Calculated properties

formula; case; method; remark; result
Ta at the coincidence interface of Ir(111) with bcc Ta(110); solute replacing Ir at its most open site, area per solute 0.77 nm², 6:5 surface unit-cell matching, misorientation 19.5°, Ta ε = 0.8% / -1.3%; r2SCAN; "not checked against measurements; an idealized interface, with no sites tried inside the Ta"; segregation energy relative to a substitutional site in bulk Ir (negative = favorable segregation) 1.29 eV
Ge at the coincidence interface of Ir(111) with Ti-terminated TiN(111); one solute atom per 1.02 nm², matched at 16:13 surface cells, rotated by 13.9°, TiN strained by 0.8% and 0.8%; RPBE; "not checked against measurements; an idealized interface, with no sites tried inside the TiN"; energy change on moving the solute from a substitutional site in bulk Ir to the most stable segregation site -0.24 eV
fcc Ir symmetric tilt Σ5 (210)/[001] GB with Ge solute; Γ = 1/0.83 atoms/nm²; r2SCAN; this method missed its lab check; energy change on moving the solute from a substitutional site in bulk Ir to the most stable segregation site -1.25 eV
Pd at the Ir/SiO2 coincidence phase boundary, (111) plane of Ir against the O-terminated (0001) plane of α-quartz SiO2; 0.83 nm² of interface per solute atom, surface cell ratio 13:4, relative rotation 13.9°, residual SiO2 strain -0.4% / -0.4%; RPBE; "not checked against measurements; an idealized interface, with no sites tried inside the SiO2; the partner has distorted"; energy change on moving the solute from a substitutional site in bulk Ir to the most stable segregation site -0.88 eV
Mn at the Ir(111)/TaN(0001) coincidence interface with N-terminated WC-type TaN; 1.02 nm² of interface per solute atom, surface cell ratio 16:13, relative rotation 13.9°, residual TaN strain 2.7% / 2.7%; RPBE; "not checked against measurements; an idealized interface, with no sites tried inside the TaN"; energy change on moving the solute from a substitutional site in bulk Ir to the most stable segregation site -0.52 eV